Simulation summary

## CaC2-II (C2/c)
DFT-PBEsol results
lowest optical phonon at the zone centre (negative if imaginary): 88.39 cm⁻¹